Simulation summary

Formula, Case, Method, Remark, Result
bare TiN(100), "reaction Mo(CO)6 → Mo(CO)5* + CO* at a full inhibitor layer of butylphosphonic acid (bound by BuPO3H2 → PC4H10O3* + ½ H2; 5.6 per nm²), less one molecule per cell,, 1.78 nm² cell", optB88-vdW//r²SCAN+rVV10, "not checked against measurements; a surface atom is drawn up, over an unknown barrier; from a constrained structure, not a true saddle; its electronic state is in doubt", activation energy from the adsorbed state 6.06 eV
"amorphous HfO2 with 6.7 OH per nm², carrying the product of O-H* + Mo(NMe2)4 → O-Mo(NMe2)3* + HNMe2", "H2 adsorbed, 1.19 nm² cell, gas at 10 Pa", transition-state theory on ωB97M-V//r²SCAN+rVV10, not checked against measurements; one patch of a glass that a learned potential made; the precursor's own reaction is doubtful, "log10 θ_eq of the intact molecule at 250 °C, neglecting reactions -7.9"
amorphous SiO2 with 4.1 OH per nm², "reaction [C7H5O2]* + HfCl4 → Cl* + [C7H5O2]HfCl3 at a full inhibitor layer of benzoic acid (bound by PhCOOH + OH* → C7H5O2* + H2O; 3.4 per nm²), 1.45 nm² cell", rev-vdW-DF2//r²SCAN+rVV10, not checked against measurements; an unconfirmed saddle; one patch of a glass that a learned potential made; the slab has a lower form, apparent barrier (transition state vs. separated reactants) 0.42 eV; activation energy from the adsorbed state 1.19 eV
bare W(110), "isopropoxodimethylaluminium adsorbed on a full inhibitor layer of aniline (bound by aniline → C6H6N* + ½ H2; 2.7 per nm²), 1.48 nm² cell", optB88-vdW//r²SCAN+rVV10, not checked against measurements, E_ads of the molecule (negative = bound) -1.31 eV